Calculated properties

r2SCAN meta-GGA run on MgSO4 in Cmcm finished: mean on site force constant (Mg) = 148 N/m, mean on site force constant (S) = 1296 N/m, mean on site force constant (O) = 389 N/m
r2SCAN meta-GGA run on hexagonal TiPtGa intermetallic in P6₃/mmc finished: mean on site force constant (Ti) = 110 N/m, mean on site force constant (Pt) = 153 N/m, mean on site force constant (Ga) = 148 N/m
r2SCAN meta-GGA run on olivine-type beryllium aluminate finished: mean on site force constant (Be) = 294 N/m, mean on site force constant (Al) = 344 N/m, mean on site force constant (O) = 314 N/m
r2SCAN meta-GGA run on tetragonal ordered CdSn₀.₅Si₀.₅P₂ in I4̄ finished: mean on site force constant (Cd) = 93 N/m, mean on site force constant (Sn) = 186 N/m, mean on site force constant (Si) = 229 N/m, mean on site force constant (P) = 174 N/m
r2SCAN+rVV10 run on hexagonal YInSeS in P6̄m2 finished: mean on site force constant (Y) = 129 N/m, mean on site force constant (In) = 19 N/m, mean on site force constant (Se) = 85 N/m, mean on site force constant (S) = 81 N/m
r2SCAN meta-GGA run on trigonal calcium hafnium tungsten oxide CaHfWO₆ in P3̄1c finished: mean on site force constant (Ca) = 98 N/m, mean on site force constant (Hf) = 381 N/m, mean on site force constant (W) = 623 N/m, mean on site force constant (O) = 231 N/m
r2SCAN meta-GGA run on monoclinic Zn₂AlAsO₆ in C2/c finished: mean on site force constant (Zn) = 189 N/m, mean on site force constant (Al) = 320 N/m, mean on site force constant (As) = 580 N/m, mean on site force constant (O) = 274 N/m
r2SCAN+U run on rhombohedral silver nickel fluoride AgNiF₆ in R3̄ finished: mean on site force constant (Ag) = 310 N/m, mean on site force constant (Ni) = 460 N/m, mean on site force constant (F) = 114 N/m
r2SCAN meta-GGA run on rhombohedral Ba₂CaB₆O₁₂ in R3̄ finished: mean on site force constant (Ba) = 91 N/m, mean on site force constant (Ca) = 142 N/m, mean on site force constant (B) = 655 N/m, mean on site force constant (O) = 391 N/m
r2SCAN meta-GGA run on tetragonal copper titanium telluride Cu₄TiTe₄ in I4̄2m finished: mean on site force constant (Cu) = 69 N/m, mean on site force constant (Ti) = 183 N/m, mean on site force constant (Te) = 136 N/m
r2SCAN meta-GGA run on orthorhombic lithium lanthanum gold oxide LiLa₄AuO₈ in Cmmm finished: mean on site force constant (Li) = 40 N/m, mean on site force constant (La) = 202 N/m, mean on site force constant (Au) = 458 N/m, mean on site force constant (O) = 144 N/m
r2SCAN meta-GGA run on tetragonal hafnium tin oxide HfSnO₄ in I4̄m2 finished: mean on site force constant (Hf) = 421 N/m, mean on site force constant (Sn) = 425 N/m, mean on site force constant (O) = 233 N/m
r2SCAN meta-GGA run on AlVO4 in Cmcm finished: mean on site force constant (Al) = 265 N/m, mean on site force constant (V) = 812 N/m, mean on site force constant (O) = 286 N/m
r2SCAN meta-GGA run on monoclinic ordered Ga₀.₁₂₅Al₀.₈₇₅N in Cm finished: mean on site force constant (Ga) = 320 N/m, mean on site force constant (Al) = 350 N/m, mean on site force constant (N) = 343 N/m
r2SCAN+U run on LiFePO4 in Cmcm finished: mean on site force constant (Li) = 61 N/m, mean on site force constant (Fe) = 161 N/m, mean on site force constant (P) = 1005 N/m, mean on site force constant (O) = 331 N/m
r2SCAN meta-GGA run on La3AgSiS7 in P63 finished: mean on site force constant (Ag) = 101 N/m, mean on site force constant (La) = 107 N/m, mean on site force constant (Si) = 301 N/m, mean on site force constant (S) = 122 N/m
r2SCAN meta-GGA run on monoclinic thallium zirconium fluoride TlZrF₅ in P2₁/c finished: mean on site force constant (Tl) = 27 N/m, mean on site force constant (Zr) = 430 N/m, mean on site force constant (F) = 118 N/m
r2SCAN+rVV10 run on monoclinic (ClO₂)BF₄ in Cc finished: mean on site force constant (B) = 568 N/m, mean on site force constant (Cl) = 798 N/m, mean on site force constant (O) = 375 N/m, mean on site force constant (F) = 216 N/m
r2SCAN meta-GGA run on trigonal strontium niobium oxide Sr₅Nb₄O₁₅ in P3̄c1 finished: mean on site force constant (Sr) = 106 N/m, mean on site force constant (Nb) = 523 N/m, mean on site force constant (O) = 195 N/m
r2SCAN meta-GGA run on orthorhombic CuCrGeS₄ in Imma finished: mean on site force constant (Cu) = 76 N/m, mean on site force constant (Cr) = 205 N/m, mean on site force constant (Ge) = 144 N/m, mean on site force constant (S) = 157 N/m
r2SCAN meta-GGA run on hexagonal copper gold aluminum oxide CuAuAl₂O₄ in P6̄m2 finished: mean on site force constant (Cu) = 171 N/m, mean on site force constant (Au) = 200 N/m, mean on site force constant (Al) = 312 N/m, mean on site force constant (O) = 272 N/m
r2SCAN meta-GGA run on tetragonal CrCoPt₂ intermetallic in P4/mmm finished: mean on site force constant (Cr) = 148 N/m, mean on site force constant (Co) = 128 N/m, mean on site force constant (Pt) = 194 N/m
r2SCAN meta-GGA run on Sr2Ag(PO4)2 in C2/m finished: mean on site force constant (Ag) = 221 N/m, mean on site force constant (Sr) = 100 N/m, mean on site force constant (P) = 981 N/m, mean on site force constant (O) = 316 N/m
r2SCAN+rVV10 run on trigonal lead bismuth selenide Pb₂Bi₂Se₅ in P3̄m1 finished: mean on site force constant (Pb) = 53 N/m, mean on site force constant (Bi) = 81 N/m, mean on site force constant (Se) = 68 N/m
r2SCAN+rVV10 run on Ba2GaBiO in P21/m finished: mean on site force constant (Ba) = 68 N/m, mean on site force constant (Ga) = 112 N/m, mean on site force constant (Bi) = 68 N/m, mean on site force constant (O) = 105 N/m
r2SCAN meta-GGA run on La3(BO3)S3 in P-1 finished: mean on site force constant (La) = 144 N/m, mean on site force constant (B) = 601 N/m, mean on site force constant (O) = 287 N/m, mean on site force constant (S) = 92 N/m
r2SCAN meta-GGA run on monoclinic barium disilicate finished: mean on site force constant (Ba) = 84 N/m, mean on site force constant (Si) = 773 N/m, mean on site force constant (O) = 345 N/m
r2SCAN meta-GGA run on monoclinic calcium magnesium manganese selenide Ca₂MgMnSe₄ in P2/m finished: mean on site force constant (Ca) = 83 N/m, mean on site force constant (Mg) = 55 N/m, mean on site force constant (Mn) = 49 N/m, mean on site force constant (Se) = 86 N/m
r2SCAN meta-GGA run on hexagonal calcium gallium nitride Ca₃GaN₃ in P6₃/m finished: mean on site force constant (Ca) = 124 N/m, mean on site force constant (Ga) = 291 N/m, mean on site force constant (N) = 166 N/m
r2SCAN+rVV10 run on orthorhombic C₅H₄CuN₃O in Pnma finished: mean on site force constant (Cu) = 108 N/m, mean on site force constant (C) = 837 N/m, mean on site force constant (O) = 464 N/m, mean on site force constant (N) = 590 N/m, mean on site force constant (H) = 232 N/m
r2SCAN+rVV10 run on tetragonal AgCu₂AsTe₄ in I4̄2m finished: mean on site force constant (Ag) = 57 N/m, mean on site force constant (Cu) = 79 N/m, mean on site force constant (As) = 132 N/m, mean on site force constant (Te) = 112 N/m
r2SCAN meta-GGA run on orthorhombic ordered Sc₃.₅In₁.₅N in Cmmm finished: mean on site force constant (Sc) = 136 N/m, mean on site force constant (In) = 93 N/m, mean on site force constant (N) = 167 N/m